First-principles data

According to r²SCAN + spin-orbit coupling, VCo2Zn (Fm-3m) has a magnetic anisotropy energy density of -0.58 MJ/m³ and a magnetocrystalline anisotropy energy of -0.085 meV per magnetic atom. According to r²SCAN + spin-orbit coupling, Cs3Mn2SnBr9 (P-3m1) has a magnetic anisotropy energy density of -0.0007 MJ/m³ and a magnetocrystalline anisotropy energy of -0.0011 meV per magnetic atom. According to r²SCAN + spin-orbit coupling, VRhP (Pnma) has a magnetic anisotropy energy density of 0.34 MJ/m³ and a magnetocrystalline anisotropy energy of 0.084 meV per magnetic atom. According to r²SCAN + spin-orbit coupling, Mn5Fe3 (Cmmm) has a magnetic anisotropy energy density of 0.34 MJ/m³, a magnetocrystalline anisotropy energy of 0.027 meV per magnetic atom, a magnetic anisotropy field HK of 0.85 T, a hardness parameter κ of 0.65 and a theoretical limit of the magnetic energy product (BH)_max of 206 kJ/m³. At the r²SCAN + spin-orbit coupling level, NbMn3Rh4 (P4/mmm) shows a magnetic anisotropy energy density of 0.45 MJ/m³, a magnetocrystalline anisotropy energy of 0.11 meV per magnetic atom, a magnetic anisotropy field HK of 0.80 T, a hardness parameter κ of 0.53 and a theoretical limit of the magnetic energy product (BH)_max of 399 kJ/m³. At the r²SCAN + spin-orbit coupling level, Hf3Zr3FeAl2 (P-62m) shows a magnetic anisotropy energy density of 0.79 MJ/m³ and a magnetocrystalline anisotropy energy of 0.89 meV per magnetic atom. According to r²SCAN + spin-orbit coupling, Mn3Ni4Zn (R-3m) has a magnetic anisotropy energy density of -0.12 MJ/m³ and a magnetocrystalline anisotropy energy of -0.010 meV per magnetic atom. According to r²SCAN + spin-orbit coupling, Ni5PtZn2 (Cmmm) has a magnetic anisotropy energy density of 0.073 MJ/m³ and a magnetocrystalline anisotropy energy of 0.0086 meV per magnetic atom. At the r²SCAN + spin-orbit coupling level, Fe2CoIr5 (I4/mmm) shows a magnetic anisotropy energy density of -4.48 MJ/m³ and a magnetocrystalline anisotropy energy of -1.0 meV per magnetic atom. According to r²SCAN + spin-orbit coupling, Fe15Ge (Cmmm) has a magnetic anisotropy energy density of 0.17 MJ/m³, a magnetocrystalline anisotropy energy of 0.014 meV per magnetic atom, a magnetic anisotropy field HK of 0.18 T, a hardness parameter κ of 0.19 and a theoretical limit of the magnetic energy product (BH)_max of 320 kJ/m³. At the r²SCAN + spin-orbit coupling level, CoPd4Ag (P4/mmm) shows a magnetic anisotropy energy density of 1.42 MJ/m³ and a magnetocrystalline anisotropy energy of 0.78 meV per magnetic atom. At the r²SCAN + spin-orbit coupling level, VOCl (Pmmn) shows a magnetic anisotropy energy density of 0.057 MJ/m³ and a magnetocrystalline anisotropy energy of 0.018 meV per magnetic atom. At the r²SCAN + spin-orbit coupling level, LaCo5 (Imma) shows a magnetic anisotropy energy density of 1.18 MJ/m³, a magnetocrystalline anisotropy energy of 0.13 meV per magnetic atom, a magnetic anisotropy field HK of 2.9 T, a hardness parameter κ of 1.19 and a theoretical limit of the magnetic energy product (BH)_max of 209 kJ/m³. When LaCo5 (CaCu5 type, P6/mmm) is measured, the magnetic anisotropy constant is 6.3 MJ/m³. According to r²SCAN + spin-orbit coupling, ZrCo4As2 (P42/mnm) has a magnetic anisotropy energy density of 0.32 MJ/m³ and a magnetocrystalline anisotropy energy of 0.046 meV per magnetic atom. According to r²SCAN + spin-orbit coupling, CrTaO4 (P2/c) has a magnetic anisotropy energy density of 0.067 MJ/m³ and a magnetocrystalline anisotropy energy of 0.027 meV per magnetic atom. According to r²SCAN + spin-orbit coupling, TiCoPtCu (Pmmm) has a magnetic anisotropy energy density of 0.53 MJ/m³ and a magnetocrystalline anisotropy energy of 0.17 meV per magnetic atom. According to r²SCAN + spin-orbit coupling, Hf3VRu2 (P4/mmm) has a magnetic anisotropy energy density of 0.94 MJ/m³ and a magnetocrystalline anisotropy energy of 0.61 meV per magnetic atom. According to r²SCAN + spin-orbit coupling, Mn5Ge (Cmmm) has a magnetic anisotropy energy density of 0.077 MJ/m³ and a magnetocrystalline anisotropy energy of 0.0081 meV per magnetic atom. According to r²SCAN + spin-orbit coupling, CrRh3Ga2 (P-3m1) has a magnetic anisotropy energy density of 0.75 MJ/m³ and a magnetocrystalline anisotropy energy of 0.38 meV per magnetic atom. According to r²SCAN + spin-orbit coupling, NiPt6Al (Fmmm) has a magnetic anisotropy energy density of 5.21 MJ/m³, a magnetocrystalline anisotropy energy of 3.8 meV per magnetic atom, a magnetic anisotropy field HK of 65 T, a hardness parameter κ of 12.71 and a theoretical limit of the magnetic energy product (BH)_max of 8 kJ/m³. According to r²SCAN + spin-orbit coupling, Mn2VGa (P4/mmm) has a magnetic anisotropy energy density of 0.0030 MJ/m³ and a magnetocrystalline anisotropy energy of 0.0003 meV per magnetic atom. At the r²SCAN + spin-orbit coupling level, V4Mn5Si (P4/mmm) shows a magnetic anisotropy energy density of -0.47 MJ/m³. At the r²SCAN + spin-orbit coupling level, EuMn(CO3)2 (R-3) shows a magnetic anisotropy energy density of -0.0083 MJ/m³ and a magnetocrystalline anisotropy energy of -0.0031 meV per magnetic atom. At the r²SCAN + spin-orbit coupling level, Co4Ni7Cu (P-3m1) shows a magnetic anisotropy energy density of 0.86 MJ/m³, a magnetocrystalline anisotropy energy of 0.062 meV per magnetic atom, a magnetic anisotropy field HK of 1.9 T, a hardness parameter κ of 0.93 and a theoretical limit of the magnetic energy product (BH)_max of 248 kJ/m³. At the r²SCAN + spin-orbit coupling level, TiNi4Pt (P6/mmm) shows a magnetic anisotropy energy density of -0.18 MJ/m³ and a magnetocrystalline anisotropy energy of -0.021 meV per magnetic atom. At the r²SCAN + spin-orbit coupling level, CrNiRu3 (P21/m) shows a magnetic anisotropy energy density of 0.11 MJ/m³ and a magnetocrystalline anisotropy energy of 0.044 meV per magnetic atom. According to r²SCAN + spin-orbit coupling, FeIn(AsO4)2 (I-4m2) has a magnetic anisotropy energy density of 0.017 MJ/m³ and a magnetocrystalline anisotropy energy of 0.015 meV per magnetic atom. According to r²SCAN + spin-orbit coupling, VCrB4 (Immm) has a magnetic anisotropy energy density of 0.0051 MJ/m³ and a magnetocrystalline anisotropy energy of 0.0007 meV per magnetic atom. At the r²SCAN + spin-orbit coupling level, TiFeRhPt (I-4m2) shows a magnetic anisotropy energy density of -0.081 MJ/m³ and a magnetocrystalline anisotropy energy of -0.029 meV per magnetic atom. According to r²SCAN + spin-orbit coupling, Mn2GaAl (Pmmm) has a magnetic anisotropy energy density of 0.051 MJ/m³ and a magnetocrystalline anisotropy energy of 0.0088 meV per magnetic atom. According to r²SCAN + spin-orbit coupling, MnC4H4O4·4H2O (P-1) has a magnetic anisotropy energy density of 0.0088 MJ/m³ and a magnetocrystalline anisotropy energy of 0.011 meV per magnetic atom.